crystal & symmetry & theory & shortest distance from Si to its first shell of neighbours [Å] & longest distance from Si to its first shell of neighbours [Å] \\
\hline
ordered Si$_{0.5}$Sn$_{0.5}$ & C2/c & PBE & 2.385 & 2.631 \\
ordered Ge$_{0.5}$Si$_{0.5}$O$_{2}$ & Cm & PBE & 1.633 & 1.652 \\
ZrW4Ti3Si8 & Pm & PBE & 2.486 & 3.043 \\
ordered Si$_{0.5}$Ge$_{0.5}$ & Cm & PBE & 2.376 & 2.443 \\
SnSiO4 & C2 & PBE & 1.623 & 1.641 \\
Ge3Si & C2/m & LDA & 2.367 & 2.397 \\
Si$_{5}$C$_{3}$ & Cm & r2SCAN & 1.871 & 2.271 \\
Pt$_{2}$Ni$_{2}$GeSi$_{3}$ & Pm & PBE & 2.355 & 2.845 \\
ZnSiO3 & Cm & PBEsol & 1.615 & 1.867 \\
Ni$_{3}$PtSi$_{4}$ & P2$_{1}$ & PBE & 2.272 & 2.826 \\
PdNi3GeSi3 & Pm & PBE & 2.261 & 2.670 \\
RuPd$_{3}$Pt$_{2}$Si$_{3}$ & Pm & r2SCAN & 2.355 & 2.614 \\
IrTi$_{3}$Si$_{4}$ & Pm & r2SCAN & 2.411 & 2.735 \\
PdPt$_{3}$Si$_{4}$ & Pm & PBEsol & 2.415 & 2.846 \\
ZnSiSe$_{3}$ & Cm & rVV10 & 2.314 & 2.535 \\
PtCoGeSi & Pm & PBEsol & 2.274 & 2.765 \\
Sn$_{4}$Ge$_{3}$Si$_{5}$ & Cm & PBEsol & 2.412 & 2.638 \\
SiC (carborundum) & Cm & PBEsol & 1.833 & 1.947 \\
W$_{3}$Ge$_{2}$Si$_{4}$ & Cm & r2SCAN & 2.589 & 2.708 \\
HfZrSiO$_{6}$ & P2 & PBEsol & 1.631 & 1.631 \\
ZnSnSi$_{2}$O$_{6}$ & C2/c & r2SCAN & 1.612 & 1.640 \\
Si$_{2}$CGe & Cm & PBE & 1.895 & 2.466 \\
GeSiN$_{2}$O & P2$_{1}$ & PBE & 1.641 & 1.746 \\
TiGeSi & C2/c & PBEsol & 2.557 & 2.825 \\